| Formula | Case | Theory | Remark | Bader charge on Ti at the site of attack [e] | net Bader charge on the departing O [e] |
|---|---|---|---|---|---|
| a-TiO2 | reaction Ti-O + HCl → Ti-Cl + H-O of one molecule with one Ti-O bond, at one 2.08 Å bond picked for a low transition state and for a low product, with the attacked Ti bonded to 5 O, and the leaving O to 2 Ti at an angle of 143° to the bond, before the molecule comes | r2SCAN+rVV10 | a learned potential made the glass | 2.32 | -1.04 |